3C-silicon carbide, Te incorporated on the C sublattice, charge +1, 1 unpaired electron, no free-carrier scattering
functional: PBEsol (partly with r²SCAN force constants) + T-matrix and Boltzmann transport
remark: the same calculation in r2SCAN missed its lab check on dopants that give free carriers; the defect's scattering is probably a little low; leaves out scattering by the defect's spin or reorientation; may not be converged in the phonon mesh
concentration of defects at which the phonon thermal conductivity at 300 K falls by 10%: 1.5e+18 cm⁻³
concentration of defects at which the phonon thermal conductivity at 300 K falls by 50%: 3.9e+19 cm⁻³

gallium antimonide (GaSb), Si incorporated on the Sb sublattice, charge -1, no free-carrier scattering
functional: r²SCAN + T-matrix and Boltzmann transport
remark: this method missed its lab check on dopants that give free carriers; the defect's scattering is probably a little low
concentration of defects at which the phonon thermal conductivity at 300 K falls by 10%: 2.7e+19 cm⁻³
concentration of defects at which the phonon thermal conductivity at 300 K falls by 50%: 3.4e+20 cm⁻³

indium gallium zinc oxide (ZnInGaO4) (R3m), Al incorporated on the In sublattice, ordered model, neutral, averaged over directions
functional: HSE06 (partly with r²SCAN force constants) + T-matrix and Boltzmann transport
remark: the same calculation in r2SCAN missed its lab check; the real, disordered material conducts heat much less well
concentration of defects at which the phonon thermal conductivity at 300 K falls by 10%: 1.4e+20 cm⁻³

aluminum antimonide (AlSb), Be incorporated on the Al sublattice, charge -1, no free-carrier scattering
functional: HSE06 (partly with r²SCAN force constants) + T-matrix and Boltzmann transport
remark: the same calculation in r2SCAN missed its lab check on dopants that give free carriers; the defect's scattering is probably a little low
concentration of defects at which the phonon thermal conductivity at 300 K falls by 10%: 2.2e+19 cm⁻³
concentration of defects at which the phonon thermal conductivity at 300 K falls by 50%: 4.3e+20 cm⁻³

wurtzite AlN (P63mc), Cd on Al's site, charge -1, no free-carrier scattering, averaged over directions
functional: PBEsol (partly with r²SCAN force constants) + T-matrix and Boltzmann transport
remark: the same calculation in r2SCAN missed its lab check on dopants that give free carriers; the defect's scattering is probably a little low; from a small supercell, whose images affect the defect strongly
concentration of defects at which the phonon thermal conductivity at 300 K falls by 10%: 2.3e+18 cm⁻³
concentration of defects at which the phonon thermal conductivity at 300 K falls by 50%: 5.3e+19 cm⁻³

gallium nitride (GaN), B at an interstitial site, charge +3, no free-carrier scattering, averaged over directions
functional: HSE06 (partly with r²SCAN force constants) + T-matrix and Boltzmann transport
remark: the same calculation in r2SCAN missed its lab check on dopants that give free carriers; the defect's scattering is probably a little low; from a small supercell, whose images affect the defect strongly
concentration of defects at which the phonon thermal conductivity at 300 K falls by 10%: 1.6e+18 cm⁻³
concentration of defects at which the phonon thermal conductivity at 300 K falls by 50%: 2.7e+19 cm⁻³

monoclinic hafnium oxide (P21/c), C incorporated on the Hf sublattice, charge -4, C relaxed off the site, like an interstitial beside a vacancy, no free-carrier scattering, averaged over directions
functional: PBEsol (partly with r²SCAN force constants) + T-matrix and Boltzmann transport
remark: the same calculation in r2SCAN missed its lab check on dopants that give free carriers; the defect's scattering is probably a little low; the host's anharmonic force constants fit less well than usual
concentration of defects at which the phonon thermal conductivity at 300 K falls by 10%: 1.5e+19 cm⁻³
concentration of defects at which the phonon thermal conductivity at 300 K falls by 50%: 2.1e+20 cm⁻³

cubic boron phosphide, Cu at an interstitial site, charge +1, no free-carrier scattering
functional: r²SCAN + T-matrix and Boltzmann transport
remark: this method missed its lab check on dopants that give free carriers
concentration of defects at which the phonon thermal conductivity at 300 K falls by 10%: 1.7e+18 cm⁻³
concentration of defects at which the phonon thermal conductivity at 300 K falls by 50%: 5.4e+19 cm⁻³